Formula & Case & Functional & Remark & Areal density of contacts from the film's Hf to the electrode's Ru [per nm²] & Shortest length of contacts from the film's Hf to the electrode's Ru [Å] & Mean length of contacts from the film's Hf to the electrode's Ru [Å] \\
\hline
ferroelectric o-phase (Pca21) Hf0.5Zr0.5O2 (111) layer between two grounded Ru (0001) contacts & 6 cation planes thick, ordered alloy, hcp Ru strained to fit the film, abrupt single-domain model, polarization counted from cubic fluorite, with Y in place of all the outermost cations and 1/2 O removed for each outermost cation at its top interface, polarized toward the top interface, at the interface that the polarization points away from & r2SCAN+rVV10 & not checked against measurements & 15.5 & 3.00 & 3.43 \\